Q: What does r2SCAN meta-GGA give for a near-interface Si dangling bond with three Si back-bonds at HfSiO$_4$/Si(001) (0.5 Å into the Si from interface 2, the lower (001) face of Si against HfSiO4, total charge 0, reaction: Si-F + H2O → Si-OH + HF) (remark: one path at one site in one model; an end point may not be fully relaxed; not checked against measurements)?
A: The energy of the initial state relative to the neutral passivated site alone and H2O in the gas is -0.14 eV, the energy of the transition state relative to the neutral passivated site alone and H2O in the gas is 0.44 eV and the energy of the final state relative to the neutral passivated site alone and H2O in the gas is -0.17 eV.

Task: estimate the r2SCAN meta-GGA result for a Ga dangling bond (backed by three N) near the interface of SiO2 on the polar faces of GaN (0.7 Å into the GaN from interface 1, the Ga face, (0001), of GaN against SiO2, total charge 0, reaction: Ga-Cl + H2O → Ga-OH + HCl) (remark: one path at one site in one model; not checked against measurements).
Answer: energy of the initial state relative to the neutral passivated site alone and H2O in the gas -1.24 eV, energy of the transition state relative to the neutral passivated site alone and H2O in the gas 0.77 eV and energy of the final state relative to the neutral passivated site alone and H2O in the gas 0.38 eV

Q: What does HSE06 hybrid DFT give for Si dangling bond with two Si and one O back bonds near the Si(001)/HfO$_2$ interface (0.4 Å into the Si from interface 1, the upper (001) face of Si against HfO2, total charge 0, reaction: Si-F + H2O → Si-OH + HF) (remark: one path at one site in one model; an end point may not be fully relaxed; not checked against measurements)?
A: The energy of the initial state relative to the neutral passivated site alone and H2O in the gas is 0.13 eV and the energy of the final state relative to the neutral passivated site alone and H2O in the gas is 0.82 eV.

Task: estimate the RPBE result for a Si dangling bond backed by two Si and one Ge near the interface of the HfO$_2$/SiO$_2$ stack on Si$_{0.75}$Ge$_{0.25}$(001) strained to Si (0.4 Å into the Si0.75Ge0.25 from interface 1, the upper (001) face of Si0.75Ge0.25 against SiO2, total charge 0, reaction: Si-H + H2O → Si-OH + H2) (remark: one path at one site in one model; not checked against measurements).
Answer: energy of the initial state relative to the neutral passivated site alone and H2O in the gas -0.98 eV